First-principles data

Within DFT (LDA), a (110) slab of Fe1 In1 Ti2 (about 8 Å thick, orientation given in the ordered crystal's axes, with aluminum in place of the outermost indium) is found to have an E_vac − E_F of 4.51 eV. a (100)-oriented Si4 Ti2 V3 surface in P2_1/c (thickness t = 12.1 Å) was studied in DFT-r2SCAN, where its E_vac − E_F equals 4.83 eV. Within DFT-PBEsol, the (111) surface of Ni8N in Fm-3m (12.3 Å film) is found to have an E_vac − E_F of 5.36 eV. Within r²SCAN+SOC, the (110) surface of Mg2AuAg in Fm-3m (9.2 Å film) (remark: doubtful) is found to have an E_vac − E_F of 4.05 eV. Within DFT-r2SCAN, a (100)-oriented Al2 B2 Co3 surface in Cmmm (thickness t = 7.3 Å) (remark: doubtful: the cell's symmetry or starting geometry may have kept it from a lower structure) is found to have an E_vac − E_F of 4.66 eV. The (110) surface of V3Ru2 in P4/mmm (6.3 Å film) was studied in r²SCAN+rVV10, where its E_vac − E_F equals 4.79 eV. A neutral Na vacancy in a sheet of Na2HfI6 (36-atom cell) was studied in DFT-r2SCAN, where its E_vac − E_F equals 6.71 eV. Within DFT-r2SCAN, a (010)-oriented Co1 Si1 Zr1 surface in Pnma (thickness t = 3.8 Å) is found to have an E_vac − E_F of 4.09 eV. Within DFT-PBEsol, a (110)-oriented Pt3 S4 Te2 surface in C2/m (thickness t = 11.3 Å) is found to have an E_vac − E_F of 5.05 eV. a (100)-oriented Ni5 Ta1 surface in Cmmm (thickness t = 9.0 Å) was studied in DFT-r2SCAN, where its E_vac − E_F equals 4.62 eV. a (100)-oriented Cr1 N2 Nb2 Ta1 surface in P4/nmm (thickness t = 6.1 Å) was studied in DFT-PBEsol, where its E_vac − E_F equals 3.84 eV. a (101)-oriented Ga3 Nb4 Ta1 surface in I4/mcm (thickness t = 11.3 Å) was studied in DFT-PBEsol, where its E_vac − E_F equals 4.13 eV. Within DFT-PBEsol, a (311)-oriented Cu3Au-type PtNi3 surface (thickness t = 5.4 Å) is found to have an E_vac − E_F of 4.92 eV. a (110)-oriented Ru1 Ti2 W1 surface in P4/mmm (thickness t = 6.5 Å) was studied in r²SCAN+SOC, where its E_vac − E_F equals 4.64 eV. Within LDA+SOC, a (110)-oriented V3 W1 surface in Fm-3m (thickness t = 8.5 Å) is found to have an E_vac − E_F of 5.00 eV. a (110)-oriented Ru3 Ti4 W1 surface in P4/mmm (thickness t = 4.3 Å) was studied in DFT-r2SCAN, where its E_vac − E_F equals 4.13 eV.